crystal & symmetry & theory & volume [Å³ per atom] \\
\hline
CoNi2Pt2 & No. 5 & EAM (force field) & 12.3 \\
Ag3Al2GaS6 & P31m & PET-OMAD-S (machine-learned potential) & 18.0 \\
HfTiV3Mo2 & No. 12 & PBEsol & 15.1 \\
V2Ti2O7 & No. 12 & PET-OMat-S (machine-learned potential) & 12.7 \\
NiRu7 & No. 187 & MACE-MPA-0 (machine-learned potential) & 13.5 \\
Sc3RuGa2AlZn2 & No. 38 & SG4 & 17.1 \\
Ca3PBr3 & No. 221 & HSE06 & 29.1 \\
Rb4Cd2PbSn & No. 38 & vdW-DF-cx & 39.7 \\
BaSr2Ag12 & No. 69 & PBEsol & 22.8 \\
SnGe3Se3S & No. 38 & PBEsol & 22.2 \\
Ti5Se4 & No. 87 & r2SCAN+D3(BJ)-ATM & 17.9 \\
MgVGe & No. 129 & PBEsol & 16.4 \\
CaY2O2 & No. 139 & r2SCAN+D3(BJ) & 26.0 \\
CoPdHf3Si4 & No. 8 & PET-OMat-S (machine-learned potential) & 15.8 \\
Ni2AgIn2 & No. 164 & PBEsol & 16.7 \\
Al2SbP & No. 115 & SOGGA11 & 24.5 \\
Rb2Al2Se3S & No. 1 & HSE06 & 32.0 \\
Pb8Se3S5 & No. 10 & PET-MAD-S 1.6 (machine-learned potential) & 27.8 \\
SrMgIn3 & F222 & PBEsol & 27.2 \\
Ru2In3Pb & No. 69 & r2SCAN & 21.6 \\
NbV3O10 & No. 6 & r2SCAN+rVV10 & 12.5 \\
Ti3Mn3Cr2 & R-3m & MACE-MPA-0 (machine-learned potential) & 13.0 \\
Sr2Zr3O8 & No. 12 & r2SCAN+D3(BJ) & 15.2 \\
HfNb2Sb & No. 63 & PBEsol & 19.5 \\